rev-vdW-DF2 run on bond scission in adsorbed CH3NC yielding CH2NC* + H* on the Si/Ti-terminated (131) plane of the C54 polymorph of TiSi2 (Miller indices for a < b < c) finished: C-H distance in the transition state (breaking bond) = 1.74 Å, magnitude of the transition state's imaginary frequency (rigid slab) = 735 cm-1, net Bader charge on the adsorbate in the transition state = -1.62 e, zero-point correction to the forward barrier = -0.16 eV